Simulation summary

The (100) facet of triclinic O$_{16}$ReTc$_{3}$Tl$_{2}$ [P$\bar{1}$, #2] was studied in band alignment in G0W0 (on r2SCAN's bands), where its ionisation potential of the most stable crystal face from one-shot GW equals 9.64 eV and its EA (G0W0) equals 5.64 eV.

Within HSEsol, tetragonal Ba$_{2}$O$_{3}$ [I4$_{1}$/amd, #141] is found to have a volume per atom of 17.8 Å^3/atom.

La6AgSb5 [C2/m] (compare: mixture) was studied in LDA against the same mixture relaxed again, where its formation energy with respect to competing phases (LDA) equals 62 meV atom⁻¹.

Within r²SCAN, monazite-type BiPO4 [P21/c] is found to have an electron self-trapping energy of 0.55 eV, a depth of the electron polaron state below the conduction band minimum of 1.90 eV and a self-trapping energy E$_{ST}$ of an electron polaron on a metal or metalloid atom of 0.55 eV.